Task: estimate the DFT-r2SCAN result for ScOsGe in P-62m.
Answer: calculated band gap 0.0 eV

Task: estimate the DFT-r2SCAN result for AgCu<sub>4</sub>Pr in F-43m (remark: 4f levels left out).
Answer: calculated band gap 0.0 eV

Q: What does G0W0 with spin-orbit coupling give for CdTe<sub>2</sub>Zn in I-42d?
A: The calculated band gap is 1.8 eV.

Task: estimate the DFT-HSE06 result for As<sub>2</sub>Ca<sub>2</sub>OSr<sub>2</sub> in I4/mmm.
Answer: calculated band gap 1.8 eV

Q: What does DFT-HSE06 give for Ga<sub>2</sub>InN<sub>3</sub> in Cmc2<sub>1</sub>?
A: The calculated band gap is 2.2 eV.

Task: estimate the DFT-HSE06 result for Hf<sub>8</sub>NbSe<sub>32</sub>Te<sub>7</sub> in C2/m.
Answer: calculated band gap 0.7 eV

Task: estimate the DFT-HSE06 result for BC<sub>4</sub>LiN<sub>4</sub> in P-43m.
Answer: calculated band gap 8.0 eV

Task: estimate the HSEsol result for Zn8Ge8Sb15Se in C2.
Answer: calculated band gap 0.0 eV

Q: What does DFT-HSE06 give for pseudowollastonite-type O<sub>3</sub>SiSr?
A: The calculated band gap is 6.4 eV.

Task: estimate the HSEsol result for GaAlSb2 in R3m.
Answer: calculated band gap 1.0 eV

Q: What does DFT-HSE06 give for BaLa<sub>2</sub>S<sub>5</sub>Zn in I4/mcm?
A: The calculated band gap is 2.3 eV.

Task: estimate the r2SCANh result for Be15SnTe8S8 in C2.
Answer: calculated band gap 1.6 eV

Q: What does HSE06+D3 give for AsCdP in I2<sub>1</sub>2<sub>1</sub>2<sub>1</sub>?
A: The calculated band gap is 1.2 eV.

Q: What does DFT-HSE06 give for CrCu<sub>16</sub>Mg<sub>7</sub>Sn<sub>8</sub>Te<sub>32</sub> in I222?
A: The calculated band gap is 0.6 eV.

Task: estimate the DD-RSH-CAM with spin-orbit coupling result for CaHgO<sub>2</sub> in R-3m.
Answer: calculated band gap 5.2 eV

Task: estimate the DFT-HSE06 result for Pr3SbO7 in Cmcm (remark: 4f levels left out).
Answer: calculated band gap 4.6 eV

Task: estimate the DFT-HSE06 result for Ba<sub>2</sub>HfS<sub>4</sub> in I4/mmm.
Answer: calculated band gap 1.6 eV

Task: estimate the r2SCAN+D4 result for SbSe<sub>2</sub> in R-3m.
Answer: calculated band gap 0.0 eV

Q: What does DFT-r2SCAN give for Nb<sub>2</sub>Zr in I4/mmm?
A: The calculated band gap is 0.0 eV.

Task: estimate the DFT-HSE06 result for Li4OI2 in I4/mmm.
Answer: calculated band gap 5.4 eV

Q: What does DFT-r2SCAN give for MnNiAs in P-62m?
A: The calculated band gap is 0.0 eV.

Task: estimate the DFT-r2SCAN result for MnSi<sub>2</sub>Sm in Cmcm (remark: 4f levels left out).
Answer: calculated band gap 0.0 eV

Q: What does DFT-r2SCAN give for LiAu2Si in Pnma?
A: The calculated band gap is 0.0 eV.

Q: What does DFT-r2SCAN give for ErOSi in R-3m (remark: 4f levels left out)?
A: The calculated band gap is 0.8 eV.